PBEsol run on Ga4In6P6Sb3As (space group Pm) (remark: doubtful: it includes the strain energy of another functional's geometry) finished: energy relative to the composition-weighted average of In3Ga2P3As2 and In3Ga2P3Sb2 in their Cm forms = -1.570 meV per atom
PBE run on Ga4In6P6SbAs3 (space group Pm) finished: energy relative to the composition-weighted average of In3Ga2P3As2 and In3Ga2P3Sb2 in their Cm forms = -2.322 meV per atom
rSCAN run on Ga2In3P3SbAs (space group Pm) (remark: doubtful: it includes the strain energy of another functional's geometry) finished: energy relative to the composition-weighted average of In3Ga2P3As2 and In3Ga2P3Sb2 in their Cm forms = 2.298 meV per atom